First-principles data

Crystal & Space group & Case & Theory & Remark & Result \\
\hline
cubic Ge & Fd-3m & N_i at the 30° Shockley partial, Burgers vector 1/6⟨112⟩, line along ⟨110⟩, glide plane (111), core structure: glide set, with its core atoms paired along the line, one defect per 16.1 Å of line & r2SCAN meta-GGA & - & distance between N and its closest neighboring atom at the core, charge -1 1.86 Å; Löwdin atomic charge of N at the dislocation core (defect charge state -1) -0.79 e; distance from the dislocation core center to the most stable site, q = -1 1.8 Å; excess Voronoi volume of its most stable site in the clean dislocation core, for charge state -1 2.6 % \\
cubic SiC & F-43m & N_C at the C core of the Lomer edge dislocation, Burgers vector 1/2⟨110⟩, line along ⟨110⟩, glide plane (001), core structure: 5/7 ring, one defect per 12.3 Å of line & r2SCAN meta-GGA & the crystal between the cell's cores is strongly sheared & nearest-neighbour distance of N in the bulk, charge state +1 1.91 Å; Löwdin charge of N in the bulk, charge state +1 -0.86 e \\
Si & Fd-3m & N on Si's site at the 30° Shockley partial, Burgers vector 1/6⟨112⟩, line along ⟨110⟩, glide plane (111), core structure: glide set, with its core atoms paired along the line, one defect per 15.4 Å of line & r2SCAN meta-GGA & - & nearest-neighbour distance of N in the bulk, charge state 0 1.84 Å; Löwdin charge of N in the bulk, charge state 0 -0.86 e; Hirshfeld μ(N), bulk site, charge state 0 0.07 μ_B; ΔV_rel (bulk, q = 0) -18.7 Å^3 \\